[r2SCAN+rVV10] otherwise adsorbate-free Si(001) 2×1 surface with one Ga atom in the subsurface directly under the adsorption site, reaction H* + H* → H2(g) (recombinative desorption) at neighbouring atoms of two dimers in one row (Si-H and Si-H), periodic surface cell, 2.36 nm² (remark: a bare dimer is flat rather than buckled in some state): ZPE contribution to the activation energy = -0.10 eV
[transition-state theory on rev-vdW-DF2//r2SCAN+rVV10 (no better than guessing on published processes)] bare Ru(0001) versus methylated amorphous SiO2 (a model of SiOCH), with 2.8 Si-CH3 and 1.4 OH per nm², initial uptake of bis(ethylcyclopentadienyl)ruthenium after the inhibitor butylamine (100 Pa; a full layer wherever it stays), precursor at 10 Pa (remark: this method missed its lab check on sticking probabilities; first steps on ideal surfaces, not a film's selectivity; one patch of a glass that a learned potential made; the slab may have a lower form; this approach missed its lab check on selectivity; uptake on Ru(0001) is rough; uptake on SiOCH may be too high): orders of magnitude by which uptake on Ru(0001) is faster than on SiOCH at 250 °C = 10.7, orders of magnitude by which uptake on Ru(0001) is faster than on SiOCH at 350 °C = 8.3
[LDA] polar orthorhombic (Pca21) HfO2 with Te on 12.5% of the cation sites, stress-free, one quasi-random Hf28Te4O64 cell (remark: not checked against measurements): calculated VBM–CBM gap (counting any defect levels) = 3.2 eV
[r2SCAN+rVV10] Hf(MeCp)2Me(OMe) adsorbed on hydroxylated monoclinic HfO2(-111), with 2.3 terminal OH and 2.3 bridging OH per nm², not dissociated, surface concentration 0.76E14 cm-2: deformation energy of the surface = 0.52 eV, adsorbate preparation energy = 1.35 eV, adsorbate-surface interaction energy relative to the deformed fragments = -3.38 eV, nonlocal dispersion contribution to the adsorption energy = -0.99 eV
[r2SCAN] amorphous In-Ga-Zn oxide (In:Ga:Zn = 3:1:2), 24 Zn atoms, defect-free, quenched sample 3 (remark: not checked against measurements; a learned potential made the glass): initial-state contribution to the zinc 1s binding-energy shift, averaged over the 18 atoms bonded to 4 O and referenced to the average of all zinc atoms = 0.00 eV, initial-state contribution to the zinc 1s binding-energy shift, averaged over the 5 atoms bonded to 5 O and referenced to the average of all zinc atoms = -0.16 eV
[r2SCAN] Mo in Im-3m, jump of one solute Mg atom into a neighboring Mo vacancy, 2.73 Å jump with fractional vector 0.5, 0.5, 0.5 (remark: not checked against measurements): migration energy Em = 0.68 eV
[r2SCAN + SOC] AuGaHf in P-6m2, no. 187, crystal structure from r2SCAN: ρλ along the a axis at constant λ = 42.1 ×10⁻¹⁶ Ω m², product of bulk resistivity and electron mean free path for current along c, with constant mean free path = 36.3 ×10⁻¹⁶ Ω m², product of bulk resistivity and electron mean free path ρ0λ (constant λ, conductivity averaged over directions) = 40.0 ×10⁻¹⁶ Ω m²
[r2SCAN-D4//ωB97X-D3(BJ)] gas-phase DEA channel ZrCl4(NH3) + e⁻ → ZrCl4⁻ + NH3 (remark: not checked against measurements): thermodynamic threshold (T = 0 K) = -0.61 eV
[rev-vdW-DF2] single B_Si defect 5.3 Å beneath the Si-terminated ZrSi2(021) surface, axes c < a < b: signed vertical distance of B above the clean slab's top atoms = -5.30 angstrom, B off-centering distance = 0.01 angstrom, d_min(B–Si) = 2.38 angstrom, d_min(B–Zr) = 2.74 angstrom, Bader effective charge of B = -0.84 e, max. host atom displacement = 0.23 angstrom
[transition-state theory on optB88-vdW//r2SCAN+rVV10] amorphous SiO2 with 4.1 OH per 100 Å² of surface, reaction [C2H3O2]* + Hf(NEtMe)4 → NEtMe* + [C2H3O2]Hf(NEtMe)3 (Hf(NEtMe)4 = tetrakis(ethylmethylamido)hafnium) at a full inhibitor layer of acetic acid (bound by AcOH + OH* → C2H3O2* + H2O; 3.4 per nm²), surface cell area 1.45 nm², p = 10 Pa (remark: not checked against measurements; an unconfirmed saddle; one patch of a glass that a learned potential made; the slab has a lower form; with estimated vibrations): log10 of the net rate per site in s⁻¹ at 150 °C, ignoring competing reactions = -2.2, log10 of the net rate per site in s⁻¹ at 250 °C, ignoring competing reactions = -3.3, log10 of the net rate per site in s⁻¹ at 350 °C, ignoring competing reactions = -4.0
[r2SCAN on HSE06 geometries] beta-Si3N4 in P63/m, interstitial N, charge +2, spin 1/2, about Cs symmetry, nucleus: Si with 4 N at 1.67 to 1.74 Å, 1.74 Å from the atom with the most spin (remark: the isotropic part lacks core polarization): ²⁹Si isotropic hf coupling (Axx + Ayy + Azz)/3 = 6.33 MHz, silicon-29 dipolar hyperfine coupling constant (A∥ − A_iso)/2 = -0.58 MHz
[r2SCAN] amorphous indium gallium zinc oxide with an atomic ratio of In:Ga:Zn = 2:2:1, H atom (of a hydroxyl; nearest O at 1.010 and 1.56 Å; its O has Zn at 1.99 Å (which has 4 O), In at 2.17 Å (5 O), In at 2.59 Å (6 O)) at interstitial H (charge +1; as a hydroxyl; nearest metals Zn at 2.4 Å, In at 2.6 Å, In at 2.7 Å, Zn at 2.8 Å and Ga at 2.9 Å) (remark: such values missed their lab check, which had only other elements; a learned potential made the glass): ²H NMR quadrupolar coupling parameter C_Q = 0.171 MHz, electric field gradient asymmetry parameter = 0.04
[HSE06] rhombohedral BaO3Ti, boron replacing oxygen (B_{O}) (remark: this charge state isn't settled): r_min(B–Ti), charge state q = -3 = 1.96 angstrom, displacement of B from the lattice site in charge state -3 = 0.06 angstrom
[r2SCAN] antipolar orthorhombic (Pbca) ZrO2 with Ge on 6.25% of the cation sites and uncompensated vacancies on 1.56% of the O sites, stress-free, one quasi-random Zr30Ge2O63 cell (remark: not checked against measurements): smallest pseudocubic lattice constant = 5.044 angstrom, intermediate-length cell edge in the pseudocubic setting = 5.099 angstrom, longest pseudocubic axis = 5.259 angstrom
[B2GP-PLYP-D3(BJ)//ωB97X-D3(BJ)] loss of OH from SiF(OH) to give SiF in the gas phase (remark: not checked against measurements): BDE at 0 K = 5.45 eV
[r2SCAN] AsB in F-43m, no. 216, 1/2[1-10](110) slip (remark: not checked against measurements): unstable stacking-fault energy, relaxed only along the normal = 3908 mJ/m², normalised shear displacement at the peak of the γ-line, out-of-plane relaxation only = 0.5, peak restoring shear stress from the GSFE curve, normal-only relaxation = 39.95 GPa
[ωB97M-V//ωB97X-D3(BJ)] removal of a neutral CO fragment from Ni(C2H4)(CO)3⁺ in vacuum to leave Ni(C2H4)(CO)2⁺ (remark: not checked against measurements; far from the other functionals; the double hybrid and the other functionals disagree): reaction energy for dissociation at 0 K = 0.73 eV
[r2SCAN-D4//ωB97X-D3(BJ)] gaseous IrCp(CO), name: carbonyl(cyclopentadienyl)iridium (remark: the singlet is spin-contaminated, so the true gap may differ much; a ground state's spin is unsure): singlet–triplet electronic energy gap (ES − ET) = 0.10 eV
[ωB97M-V//ωB97X-D3(BJ)] electron-impact ion-pair formation from gas-phase ReO3Br giving ReO3⁺ and Br⁻ (remark: not checked against measurements): thermodynamic threshold (T = 0 K) = 10.92 eV
[optB88-vdW//rev-vdW-DF2] reaction Al(Me-amd)(CH3)2* → Al(Me-amd)(CH3)* + CH3* on Ni(111), Me-amd: N,N'-dimethylacetamidinate (remark: the same calculation in rev-vdW-DF2 missed its lab check): intrinsic activation energy of the surface step, from the adsorbed reactant = 0.17 eV, TS energy vs. gas-phase reactant = -1.73 eV
[r2SCAN] wurtzite Al0.75Sc0.25N co-doped with Zn (8.33% of cation sites) and Ti (8.33% of cation sites), σ = 0, single SQS configuration, Al28Sc12Ti4Zn4N48 (remark: not checked against measurements): a = 3.259 angstrom, unit-cell edge c = 5.020 angstrom
[r2SCAN+rVV10] otherwise clean Si(001)-(2×1) with rebonded SB step edges, reaction CH3* + H* → CH4(g) (recombinative desorption) at the two atoms of the upper terrace's last dimer (Si-CH3 and Ge-H), periodic surface cell, 4.73 nm² (remark: this method missed its lab check on barriers; a structure isn't fully relaxed; the steps were kept buckled, though a level form with spins is lower in some methods): activation barrier = 2.49 eV, reverse activation barrier measured from the adsorbed final state = 1.13 eV
[optB88-vdW//rev-vdW-DF2] Si(CH3)3(N(CH3)2)* → Si(CH3)3* + N(CH3)2* on the W(110) surface (remark: the same calculation in rev-vdW-DF2 missed its lab check; only an estimate, as no saddle converged): intrinsic activation energy of the surface step, from the adsorbed reactant = 0.83 eV, TS energy vs. gas-phase reactant = -0.34 eV
[PBEsol] Al-doped anatase TiO2 with 1 Al on the Ti sublattice and 1 H at interstitial sites per 8 f.u., lowest-energy configuration found, relaxed to zero stress, space group P1, parent anatase axes with a ≤ b, single domain at 0 K and constant strain (remark: the same calculation in r2SCAN+rVV10 missed its lab check): avg. static dielectric constant κ = 43.6, total (electronic + ionic) dielectric constant along a = 49.8, total (electronic + ionic) dielectric constant along b = 55.9, static εr along c = 25.0
[harmonic transition-state theory on r2SCAN+rVV10//rev-vdW-DF2] (CH3)2NNH2* → CH3N(CH2)NH2* + H* on EtCp-precovered Ru(0001) (1.9 EtCp/nm²), cell cross-section 1.59 nm^2 (remark: the same calculation in rev-vdW-DF2 missed its lab check on clean surfaces' barriers; any barrier to entering the layer is left out; may be too fast, as any rise to the separated fragments isn't counted): log10 of the unblocked reaction probability per gas-surface encounter at 300 °C (no blocking by the layer) = -0.2
[a collision-limit estimate on CCSD(T)//PBE0-D3(BJ)] gas-phase reaction Mo(CO)5(SMe2) → Mo(CO)5 + Me2S (remark: not checked against measurements): log10 of an upper bound on the high-pressure rate constant in s⁻¹ at 200 °C = 3.0, log10 of an upper bound on the high-pressure rate constant in s⁻¹ at 300 °C = 5.7, log10 of an upper bound on the high-pressure rate constant in s⁻¹ at 400 °C = 7.6
[rev-vdW-DF2] ScCpCl adsorbed on Al/Sc-terminated Al3Sc(111): closest Sc(ads)–Al(surf) contact = 2.83 angstrom, shortest Sc(adsorbate)–Sc(surface) bond length = 3.62 angstrom, closest Cl(ads)–Sc(surf) contact = 2.55 angstrom, longest scandium-carbon bond length in the adsorbate = 2.48 angstrom, C–C bond length in the adsorbate = 1.42 angstrom, scandium–chlorine bond length in the adsorbate = 2.50 angstrom
[r2SCAN] Pca2₁ ZrO2 with 3.12% Sr on cation sites, compensated by vacancies on 1.56% of O sites, (001)-oriented film, ε = +2% (biaxial), one Zr31SrO63 special quasirandom structure, monodomain, x1 along the long cell axis, x3 along P referenced to fluorite (remark: not checked against measurements): C11 = 199 GPa, C22 = 333 GPa, C33 = 331 GPa, C23 = 101 GPa, C13 = 56 GPa, C12 = 53 GPa
[LAK on r2SCAN geometries] amorphous In-Zn-O with In:Zn = 5:1, In atom (neighbours O at 2.04, 2.08, 2.08 and 2.17 Å; nearest metal Zn at 3.04 Å; 2.03 Å from the defect) at an O vacancy (charge +1; the missing O was bonded to 3 In; nearest metals In at 1.8 Å, In at 2.0 Å, In at 2.2 Å, In at 3.6 Å and In at 3.6 Å) (remark: a learned potential made the glass; this form is never the stable one in HSE06): integrated s spin density within the atom's PAW sphere = 0.005 electrons, p component of the local spin magnetization in the PAW sphere = 0.011 electrons, nd↑ − nd↓ in the atom's PAW sphere = 0.012 electrons
[optB88-vdW//rev-vdW-DF2] the reaction CH3C(CH2)(CH3)N* → CH3C(CH2)CH3* + N* on Si-terminated TaSi2(10-12) (remark: the same calculation in rev-vdW-DF2 missed its lab check; the surface itself rearranges; the barrier may be far too high, as the path may not begin at the reactant's lowest pose): intrinsic activation energy of the surface step, from the adsorbed reactant = 0.73 eV
[r2SCAN ΔSCF] amorphous InGaZnO4 quenched at 270 K/ps, Ga atom (neighbours O at 1.87, 1.87 and 1.91 Å; H at 1.51 Å; nearest metal In at 2.96 Å; 1.51 Å from the defect) at an O vacancy holding one H (charge -1; as H on metal; the missing O was bonded to 2 In and 1 Ga; nearest metals Zn at 1.7 Å, In at 2.0 Å, In at 2.5 Å, Zn at 3.0 Å and Ga at 3.5 Å) (remark: not checked against measurements; a learned potential made the glass; it may ionize in a larger cell; metals trap two of the electrons, and in HSE06 such forms are almost never as stable as charge +1; without the cell's charged background, about 0.2 eV higher per unit of positive charge): core-electron binding energy shift ΔCEBE of Ga 2p from the Ga mean in the defect-free film = -0.16 eV
[ωB97X-D3(BJ)] gas-phase abstraction Pt(CH3)2(cod) + CH3 → Pt(cyclo[CH2CH2CHCHCH2CHCHCH])(CH3)2 + CH4, cod: 1,5-cyclooctadiene: reaction entropy ΔSr (298 K, 1 bar) = 6.7 J/(mol K), ΣZPE(products) − ΣZPE(reactants) = 2.6 kJ/mol